DFT results

We ran HSE06 hybrid DFT on a Hf_Sc center in monoclinic scandium digermanide (C2/c, #15) (substituted fraction x = 1/10) and found that its density of states within about 0.4 eV of the Fermi level is 0.303 states/eV per atom.
When monoclinic Ca3MgPd8 (Cm, #8) is calculated with optB88-vdW, the density of states within about 0.4 eV of the Fermi level is 0.534 states/eV per atom.
We ran DFT (PBEsol) on a Pd_Ni center (9-fold site) in a sheet of Ni2TaTe3 (substituted fraction x = 1/12) and found that its density of states within about 0.4 eV of the Fermi level is 0.561 states/eV per atom.
We ran HSE12s on Ta substituting for Zr (17-fold site) in Zr5CoSb3 (P63/mcm) (1 in 20) and found that its density of states within about 0.4 eV of the Fermi level is 0.515 states/eV per atom.
When monoclinic PtS3SnTe (Cm, #8) is calculated with SOGGA11, the density of states within about 0.4 eV of the Fermi level is 0.123 states/eV per atom.
When a Zr_Nb^0 center in trigonal N6NbTiZr4 (P3m1, #156) (48 atoms per supercell) is calculated with r2SCAN+SOC, the density of states within about 0.4 eV of the Fermi level is 0.349 states/eV per atom.
We ran optB88-vdW on a neutral Ta-on-Mo antisite in TaMoS2Se2 (Pmc21) (24-atom cell) and found that its density of states within about 0.4 eV of the Fermi level is 0.552 states/eV per atom.
When a V_Ir^0 center in rhombohedral Ga4IrRh2Sr (R-3m, #166) (32 atoms per supercell) is calculated with HSE06 hybrid DFT, the density of states within about 0.4 eV of the Fermi level is 0.284 states/eV per atom.
We ran HSE06 hybrid DFT on a C_i^0 center in tetragonal Mg4SbSn (P4/mmm, #123) (48 atoms per supercell) and found that its density of states within about 0.4 eV of the Fermi level is 0.310 states/eV per atom.
When a Br_Te center (4-fold site) in trigonal Cr4Te8V (P-3m1, #164) (substituted fraction x = 1/16) is calculated with HSE06 hybrid DFT, the density of states within about 0.4 eV of the Fermi level is 0.228 states/eV per atom, the spin polarisation near the Fermi level is 52.23 %, the net spin moment of the cell is 27.84 μB and the largest spin moment on one atom is 3.522 μB.
We ran DFT (PBEsol) on a Br_S center in lautite (AsCuS) (substituted fraction x = 1/8) and found that its density of states within about 0.4 eV of the Fermi level is 0.190 states/eV per atom.
We ran MS0 on Sb substituting for Hf (site 2 of 2) in Hf2TaSnS8 (P3m1) (1 in 8) and found that its density of states within about 0.4 eV of the Fermi level is 0.200 states/eV per atom.